First-principles data

triclinic C₇H₉CuNO₇P₂ (space group P1̄) by r²SCAN+rVV10 => bulk over shear modulus 1.92, longitudinal sound speed 4.84 km/s, transverse sound speed 2.68 km/s, mean sound speed 2.99 km/s, Debye temperature 428 K, minimum lattice thermal conductivity 1.3 W/(m K)
orthorhombic Sc₃Co₂Si₃ (space group Cmcm) by DFT (r2SCAN) (remark: metallic, and in good metals electrons carry most of the heat) => bulk over shear modulus 1.46, longitudinal sound speed 7.32 km/s, transverse sound speed 4.38 km/s, mean sound speed 4.85 km/s, Debye temperature 578 K, minimum lattice thermal conductivity 1.4 W/(m K)
tetragonal Ag₂BeSnTe₄ (space group I4̄2m) by r²SCAN+rVV10 => bulk over shear modulus 2.99, longitudinal sound speed 3.43 km/s, transverse sound speed 1.65 km/s, mean sound speed 1.85 km/s, Debye temperature 178 K, minimum lattice thermal conductivity 0.39 W/(m K)
orthorhombic ZrNiIr (space group Imma) by DFT (r2SCAN) (remark: metallic, and in good metals electrons carry most of the heat) => bulk over shear modulus 2.31, longitudinal sound speed 5.33 km/s, transverse sound speed 2.79 km/s, mean sound speed 3.13 km/s, Debye temperature 375 K, minimum lattice thermal conductivity 0.99 W/(m K)
Y3CuSi3 (space group C2/m) by DFT (r2SCAN) (remark: metallic, and in good metals electrons carry most of the heat) => bulk over shear modulus 1.40, longitudinal sound speed 6.18 km/s, transverse sound speed 3.74 km/s, mean sound speed 4.14 km/s, Debye temperature 453 K, minimum lattice thermal conductivity 1.0 W/(m K)
rhombohedral YSc₂Zn₉ (space group R3̄m) by DFT (r2SCAN) (remark: metallic, and in good metals electrons carry most of the heat) => bulk over shear modulus 1.70, longitudinal sound speed 5.05 km/s, transverse sound speed 2.90 km/s, mean sound speed 3.22 km/s, Debye temperature 376 K, minimum lattice thermal conductivity 0.93 W/(m K)
NaNbCl6 (space group P21/c) by r²SCAN+rVV10 => bulk over shear modulus 1.94, longitudinal sound speed 3.00 km/s, transverse sound speed 1.66 km/s, mean sound speed 1.85 km/s, Debye temperature 188 K, minimum lattice thermal conductivity 0.41 W/(m K)
cubic Y₂PdZn (space group Fm3̄m) by DFT (r2SCAN) (remark: metallic, and in good metals electrons carry most of the heat) => bulk over shear modulus 2.49, longitudinal sound speed 4.33 km/s, transverse sound speed 2.21 km/s, mean sound speed 2.48 km/s, Debye temperature 263 K, minimum lattice thermal conductivity 0.62 W/(m K)
rhombohedral Mn₃CrSe₆ (space group R3) by DFT (r2SCAN) (remark: metallic, and in good metals electrons carry most of the heat) => bulk over shear modulus 2.57, longitudinal sound speed 4.48 km/s, transverse sound speed 2.27 km/s, mean sound speed 2.54 km/s, Debye temperature 275 K, minimum lattice thermal conductivity 0.66 W/(m K)
C2H5KN3O4PS (space group P-1) by r²SCAN+rVV10 => bulk over shear modulus 2.21, longitudinal sound speed 3.99 km/s, transverse sound speed 2.12 km/s, mean sound speed 2.37 km/s, Debye temperature 309 K, minimum lattice thermal conductivity 0.88 W/(m K)
hexagonal SrCuAs (space group P6₃/mmc) by DFT (r2SCAN) => bulk over shear modulus 1.38, longitudinal sound speed 4.74 km/s, transverse sound speed 2.88 km/s, mean sound speed 3.18 km/s, Debye temperature 337 K, minimum lattice thermal conductivity 0.74 W/(m K)
LiErS2 (space group R-3m) by DFT (r2SCAN) => bulk over shear modulus 1.60, longitudinal sound speed 4.44 km/s, transverse sound speed 2.59 km/s, mean sound speed 2.87 km/s, Debye temperature 316 K, minimum lattice thermal conductivity 0.73 W/(m K)